Calculations on the reaction Ru(tmm)(CO)3* → Ru(CH2C(CH)CH2)(CO)3* + H* on Ru(0001) precovered with 1.9 tmm per nm² (1.59 nm² cell, tmm: trimethylenemethane) with optB88-vdW//rev-vdW-DF2 (remark: the same calculation in rev-vdW-DF2 missed its lab check on clean surfaces' barriers) yield a reaction barrier measured from the adsorbed reactant of 0.51 eV, a TS energy vs. gas-phase reactant of -2.52 eV and a transition-state destabilisation relative to the clean surface, both energies referenced to the gas (positive = less stable) of 0.21 eV.
With optB88-vdW//rev-vdW-DF2, we obtain for MoHF₄* → MoF₄* + H* on Mo(110) (remark: the same calculation in rev-vdW-DF2 missed its lab check) a reaction barrier measured from the adsorbed reactant of 0.03 eV.